| compound | symmetry | functional | elastic constant C44 [GPa] | elastic constant C55 [GPa] | elastic constant C66 [GPa] |
|---|---|---|---|---|---|
| Sr4Pd3Sn | Pmm2, no. 25 | r2SCAN meta-GGA | 14.6 | 19.2 | 19.3 |